Calculated properties

crystal & space group & system & theory & remark & result \\
\hline
α-cristobalite SiO$_2$(101) with 4.9 single Si-OH groups per nm² & - & etch step (*O)3SiH + H2O(g) → (*O)2SiH(OH) + *OH (H2O breaking the Si-O back bond), 1.63 nm² cell & transition-state theory on r²SCAN+rVV10 & this method missed its lab check on barriers & log10 of the rate of crossing the barrier in s⁻¹ (from the gas at 1 Torr, per free site, 25 °C) -17.4; log10 of the rate of crossing the barrier in s⁻¹ (from the gas at 1 Torr, per free site, 250 °C) -9.1; log10 of the rate of crossing the barrier in s⁻¹ (from the gas at 1 Torr, per free site, 600 °C) -4.5; log10 of the rate constant of crossing the barrier in s⁻¹ (from the adsorbed state, 25 °C) -17.2; log10 of the rate constant of crossing the barrier in s⁻¹ (from the adsorbed state, 250 °C) -4.7; log10 of the rate constant of crossing the barrier in s⁻¹ (from the adsorbed state, 600 °C) 2.0 \\
lithium–boron neutral-atom pair in isolation & - & lowest electronic state found & scalar-relativistic r²SCAN & - & highest occupied orbital energy (0.25 Å apart) -8.91 eV; highest occupied orbital energy (0.3 Å apart) -8.20 eV; highest occupied orbital energy (0.35 Å apart) -7.70 eV; highest occupied orbital energy (0.4 Å apart) -7.31 eV; highest occupied orbital energy (0.45 Å apart) -7.01 eV; highest occupied orbital energy (0.5 Å apart) -6.77 eV \\
amorphous Al$_2$O$_3$ surface bearing 7.2 OH groups per nm² & - & reaction CF3C2H4SH → C3H4F3S* + H* (by S-H scission), 1.11 nm² cell, gas at 10 Pa & transition-state theory on r²SCAN+rVV10 & this method missed its lab check on sticking probabilities; a lower path may exist; one patch of a glass that a learned potential made; the slab has a lower form; with estimated vibrations & log10 of the prefactor of the reaction from the adsorbed state in s⁻¹ (250 °C) 12.0; log10 of the rate constant of the reaction from the adsorbed state in s⁻¹ (250 °C) 3.4 \\
Al3Y & P63/mmc & Al on Y's site & r²SCAN + dilute-defect thermodynamics with r²SCAN vibrations & not checked against measurements & log10 of the equilibrium concentration per lattice site at 400 °C (stoichiometric crystal) -11.8; log10 of the equilibrium concentration per lattice site at 400 °C (0.2 at.% excess Al) -2.7; log10 of the equilibrium concentration per lattice site at 400 °C (0.2 at.% excess Y) -28.7 \\
gas-phase GaH$_2$⁺ production via e⁻ + GaH$_2$(OH$_2$) → GaH$_2$⁺ + H$_2$O + 2e⁻ & - & - & ωB97M-V//ωB97X-D3(BJ) & not checked against measurements & thermochemical threshold energy at 0 K 7.33 eV \\
SiMe3(NMe2) adsorbed on bare Ta(110) & - & coverage 0.81 per nm², intact & vdW-DF2 & - & shortest bond from adsorbate N to surface Ta 2.74 Å \\
non-crystalline InGaZnO$_4$ & - & Ga atom (bonded to 5 O; to 6 O without the defect; 2.32 Å from the defect) at an O vacancy holding one H (charge +1; as H on metal; the missing O was bonded to 1 In and 3 Ga; nearest metals Ga at 2.0 Å, Ga at 2.3 Å, Ga at 2.4 Å, In at 2.5 Å and Ga at 3.7 Å) & HSE06 on r²SCAN geometries & such values missed their lab check; a learned potential made the glass & quadrupole coupling C_Q of ⁷¹Ga 17.0 MHz \\
HF on the (211) surface of iridium precovered with 12.8 fluorine atoms per nm² & - & 1.09 nm² cell & rev-vdW-DF2 & the layer rearranges into a higher form than its reference, and a lower one may exist; an adsorbed state may be short-lived & shortest bond from adsorbate F to surface Ir 2.17 Å; F-H bond length within the adsorbate 1.05 Å \\
Pb at the fcc Al Σ9 (221)[1-10] symmetric tilt GB & - & one solute atom per 0.96 nm² & DFT-PBEsol & only its sign in r2SCAN was checked against measurements & Rice-Wang change in the work of separation per solute atom (negative if embrittling) (solute left where the cleavage finds it) -0.83 eV \\
bare silicon (001) surface with a 2×1 reconstruction & - & band of the Si-H stretch of SiH bonded to three Si (one mode per cell) at the reacting site after the step SbH3(g) → SbH2* + H* (at the two atoms of one dimer (bare Si and bare Si)), 2.4 nm² cell & rev-vdW-DF2 & not checked against measurements; the product may have lower forms & infrared intensity (per cell, field normal to the surface) 11 km/mol \\
cubic zinc-blende AlN with 8.33% of the cations substituted by Ca and 8.33% by Hf & - & stress-free, one quasi-random Al40Ca4Hf4N48 cell & HSE06 on r²SCAN+rVV10 geometries & not checked against measurements & energy relative to the wurtzite phase 65.9 meV per formula unit \\
HfSiO$_4$ & I4$_1$/amd, tetragonal & La incorporated on the Si sublattice, with the pure elements as reservoirs & DFT-HSE06 & a hybrid suits this metal reservoir poorly; not checked against measurements & formation energy with Fermi level in mid gap 4.64 eV; most stable charge with Fermi level in mid gap -1 e; formation energy with Fermi level at valence band top (charge +3) 2.54 eV; formation energy with Fermi level at valence band top (charge +2) 3.21 eV; formation energy with Fermi level at valence band top (charge +1) 3.91 eV; formation energy with Fermi level at valence band top (charge 0) 6.04 eV \\
gas-phase dissociative ionization e⁻ + SiH2Et → SiHEt⁺ + H + 2 e⁻ & - & - & B2GP-PLYP-D3(BJ)//ωB97X-D3(BJ) & not checked against measurements & thermochemical threshold energy at 0 K 10.87 eV \\
H-atom loss on electron ionization of gaseous HfHF$_2$ (products: HfF$_2$⁺ + H + 2 e⁻) & - & - & B2GP-PLYP-D3(BJ)//ωB97X-D3(BJ) & not checked against measurements & thermochemical threshold energy at 0 K 10.57 eV \\
reaction Ni(CH3CH(CH3)NC(CH2)NCH(CH3)CH3)(iPr-amd)* → Ni(iPr-amd)* + CH3CH(CH3)NC(CH2)NCH(CH3)CH3* on Si-terminated NiSi2(111) & - & iPr-amd: N,N'-diisopropylacetamidinate & r²SCAN+rVV10//rev-vdW-DF2 & the same calculation in rev-vdW-DF2 missed its lab check; close to its periodic image, so may depend on the cell's size & activation barrier from the adsorbed reactant 0.17 eV \\
clean Ru(0001) single-crystal surface & - & ordered monolayer of the amine C6H7N (R-NH2 → RNH2*, R = phenyl), 3.97 molecules per nm², 2 per cell & rev-vdW-DF2 & this kind of calculation missed its lab check & monolayer thickness (from the uncoated surface's top atom to the molecules', not counting H) 5.3 Å \\